Computed values

Sb4Se4BrCl3 [P3m1, no. 156], uniaxial strain ε = -2.4% along [1-100] by GW (G0W0@r2SCAN) -> calculated Eg^dir 1.638 eV
Sn2InN (tin indium nitride) [R3m, no. 160] by MACE-MPA-0 (machine-learned potential) -> lowest zone-centre optic mode frequency (negative when imaginary) -34.42 cm^-1
ordered PbSe0.5Te0.5 [P4/nmm, no. 129], ε_biax = +2.4% in the (001) plane, all other strains zero by HSE06 (remark: doubtful) -> E_strained − E_unstrained 13.46 meV/atom
rhombohedral Sb [R-3m] by PET-OMAD-S (machine-learned potential) -> lowest zone-centre optic mode frequency (negative when imaginary) 90.57 cm^-1
HfZr2TaN4 (hafnium zirconium tantalum nitride) [P2/m, no. 10] by LDA (remark: doubtful: it includes the strain energy of another functional's geometry) -> enthalpy of formation -2.0 eV atom⁻¹
InSbSnS [R3m, no. 160] by AM05 (remark: doubtful: it includes the strain energy of another functional's geometry) -> enthalpy of formation -0.2 eV atom⁻¹
LaPtGe2Al [I4mm, no. 107] by GGA-PBEsol -> elastic stiffness constant C33 164.5 GPa, elastic stiffness constant C44 52.12 GPa, Hill-averaged Poisson ratio 0.323, longitudinal sound speed in the polycrystalline material 4.397 km s⁻¹, polycrystalline transverse sound velocity 2.251 km s⁻¹, θD from the mean sound velocity 277.7 K
Ta2Nb2AsSb3 [Pmm2, no. 25] by r²SCAN (remark: without LO-TO splitting) -> highest optical phonon frequency at Γ 241 cm^-1
Ta3Mo5 [Im-3m] by PET-OMAD-S (machine-learned potential) (remark: without LO-TO splitting) -> highest optical phonon frequency at Γ 247 cm^-1
Ga3AlAsSb3 [Pmm2], -1.2% biaxial strain in the (100) plane by SevenNet-0 (machine-learned potential) -> average volume per atom 28 Å3/atom
TaTiC (tantalum titanium carbide) [Cm, no. 8] by r²SCAN -> mean density of states in a window of roughly ±0.2 eV centred on EF 0.694 states/eV per atom
ordered AlAs0.5Sb0.5 [Pmn21, no. 31] by PET-MAD-S 1.6 (machine-learned potential) -> bulk modulus B 58 GPa